Simulation summary

Formula, Case, Theory, Bader charge of Zr (ground state) [e], Change in the Bader charge of Zr (from the perfect crystal) [e]
baddeleyite (zirconia), "vanadium-for-Zr substitution, charge +1, atom: Zr with 7 O at 2.04 to 2.34 Å, 3.9 Å from the defect", DFT (r2SCAN), 2.66, 0.00